Crystal & Space group & System & Method & Remark & Result \\
\hline
PPd2 & Fm-3m & (311) surface, film thickness 8.5 Å & r2SCAN & - & mean distance to the closest neighbouring atom 2.368 Å; geometric slab thickness excluding atomic radii 7.341 Å; shortest interatomic distance 2.261 Å \\
La2O5Sr2 & Cmce & - & PBEsol & - & G_VRH 47.67 GPa; VRH Young's modulus 125.0 GPa; VRH Poisson's ratio 0.312; polycrystalline longitudinal sound velocity 5.243 km s⁻¹; shear sound speed (polycrystalline) 2.743 km s⁻¹ \\
Al6Cu5Rh & Cmmm & (010) surface, film thickness 18.9 Å & HSE06 & doubtful: it includes the strain energy of another functional's geometry & surface energy γ 1.12 J m⁻² \\
Ag16Ca6N & Im-3m & Hf_Ca center, 1/12 substitution & PBEsol & - & density of states within about 0.4 eV of the Fermi energy 0.408 states/eV per atom \\
ordered In0.2Ga0.8As & I-4m2 & - & r²SCAN+rVV10 & - & me* 0.04 mₑ \\
AsIn2N & P1 & neutral V_As center (site 1 of 3), supercell size: 24 atoms & HSE06 & doubtful & calculated maximum gap around the Fermi energy 0.302 eV; calculated E_LUMO − E_HOMO 0.000 eV \\
Ta3W5 & P4/mmm & (110) surface, film thickness 4.5 Å & PBEsol & - & density of states within about 0.2 eV of the Fermi energy 1.402 states/eV per atom \\
Ba4CaO12Sn3 & Im-3m & neutral C_i center, 40-atom cell, μi = μi(pure element) & MACE-MPA-0 (machine-learned potential) & - & defect formation energy -4.18 eV \\
K3Mn2O8 & R-3m & neutral V_Mn center, 26-atom cell, μi = μi(pure element) & PBEsol & - & defect formation energy 13.20 eV \\
Ba2LaRhO6 & Fm-3m & N substituting for O, 1 in 18 & PBEsol & - & density of states within about 0.4 eV of the Fermi energy 0.416 states/eV per atom; spin polarisation in the vicinity of the Fermi level -48.37 %; net μ_spin per cell 2.978 Bohr magnetons; maximum spin magnetic moment on a single atom 0.964 Bohr magnetons \\
GaLa3MnSe7 & P63 & Te_Se center (site 2 of 3), 1/28 substitution & PBEsol & not the ground state & net μ_spin per cell 20 Bohr magnetons; maximum spin magnetic moment on a single atom 4.250 Bohr magnetons \\
Hf4GaC2Te & Amm2 & - & PBEsol & - & density of states within about 0.4 eV of the Fermi energy 0.273 states/eV per atom \\
Al3NiPt2 & P-4m2 & - & HSE06 & - & density of states within about 0.4 eV of the Fermi energy 0.366 states/eV per atom \\
ErTl & Pm-3m & - & HISS & - & density of states within about 0.2 eV of the Fermi energy 0.475 states/eV per atom; spin polarisation in the vicinity of the Fermi level 3.83 %; maximum spin magnetic moment on a single atom 3.134 Bohr magnetons \\
Pb5S3SeTe & Imm2 & (100) surface, 4.3 Å film & LDA & - & electron affinity 3.68 eV \\
ISbZn & Cmcm & - & rVV10 & - & G_VRH 11.90 GPa; VRH Young's modulus 30.51 GPa; VRH Poisson's ratio 0.281 \\
Nb3CN2 & P21 & H substituting for N (site 1 of 2), 1 in 8 & HSE06 & - & density of states within about 0.4 eV of the Fermi energy 0.261 states/eV per atom \\
ScPtGaAl & Cmc21 & (110) surface, 11.5 Å film & r²SCAN-L & - & calculated band gap 0.00 eV \\
As3GaIn2 & R3 & Sn_In center (site 2 of 2), 1/8 substitution & PET-OMAD-S (machine-learned potential) & - & ΔE_sub 0.49 eV \\
Zr6C5O & C2/m & (010) surface, 14.8 Å film & HSE06 & - & density of states within about 0.2 eV of the Fermi energy 0.273 states/eV per atom \\
AlInO3 & Pnma & (100) surface, film thickness 10.5 Å & HSE06 & - & electron affinity 4.29 eV \\
Ga2GeSe & I-42d & (110) surface, film thickness 6.1 Å & r2SCAN & - & surface energy γ 0.67 J m⁻² \\
C4N4TaZr7 & Pm & Hf_Zr center (site 5 of 7), Hf doping level: 7.14% & HSE06 & - & density of states within about 0.4 eV of the Fermi energy 0.235 states/eV per atom \\
BaSn2Te3 & Pmc21 & - & PBEsol & - & volume 34.1 A^3/atom \\